Computed values

Q: What does r²SCAN+rVV10 give for the reaction SiCl2(g) + H* → SiHCl2* (insertion in a surface bond) at a surface Si atom on Si(001)-(2×1)-H surface with the in-plane lattice strained +1.5% from its unstrained value (2.44 nm² surface cell) (remark: not checked against measurements)?
A: The activation barrier (from the adsorbed state) is 0.59 eV, the transition-state energy (relative to the separated reactants) is -0.08 eV, the reverse barrier is 1.96 eV and the overall barrier (largest rise from any state to a later one) is 0.59 eV.

Q: What does ωB97M-V//r²SCAN+rVV10 give for the reaction CHO2* + H2 → HCOOH + H* at a full inhibitor layer of HCOOH (bound by HCOOH + OH* → CHO2* + H2O; 4.1 per nm²) on OH-terminated amorphous SiO2 (4.1 OH nm⁻²) (1.45 nm² supercell) (remark: r2SCAN+rVV10 missed its lab check on layers' densities and losses; one patch of a glass that a learned potential made; the slab has a lower form)?
A: The activation barrier (from the adsorbed state) is 1.28 eV, the transition-state energy (relative to the separated reactants) is 1.19 eV, the reaction energy (from the separated reactants to the adsorbed products) is 0.42 eV, the reaction energy (from the separated reactants to the separated products) is 0.93 eV and the desorption energy of the gaseous product is 0.51 eV.